1. hexagonal La2O3, Hf_La–Sr_La center, charge +1, spin 1/2, about C1 symmetry, nucleus: La with 7 O at 2.34 to 2.77 Å, 2.67 Å from the atom with the most spin: PBEsol on HSE06 geometries (remark: a lower, rearranged state exists; the isotropic part lacks core polarization) ¹³⁹La isotropic hyperfine coupling constant -13.9 MHz, axial component T of the ¹³⁹La A-tensor (A∥ = a_iso + 2T) 1.60 MHz